First-principles data

1. Zr3SSe5 [P3m1]: rVV10 (remark: without LO-TO splitting) highest phonon wavenumber at q = 0 (without LO–TO splitting) 296 cm⁻¹
2. ZrPtSSe3 [P3m1], +1.5% biaxial strain in the (0001) plane: rVV10 (remark: without LO-TO splitting) highest phonon wavenumber at q = 0 (without LO–TO splitting) 282 cm⁻¹
3. ordered Sc4ZrZn0.5Hg0.5 [I4/mmm]: PET-OMAD-S (machine-learned potential) (remark: without LO-TO splitting) highest phonon wavenumber at q = 0 (without LO–TO splitting) 208 cm⁻¹
4. Y4PAsBiSb [P2/m]: HSE06 (remark: without LO-TO splitting) highest phonon wavenumber at q = 0 (without LO–TO splitting) 249 cm⁻¹